DFT results

According to DFT-PBEsol, VMo2C2 (R-3m) has a lowest Γ-point phonon frequency excluding acoustic modes (imaginary reported as negative) of 117.4 cm^-1.